First-principles data

We ran SevenNet-0 (machine-learned potential) on IrNi (P4/mmm) and found that its volume is 12.7 Å^3/atom.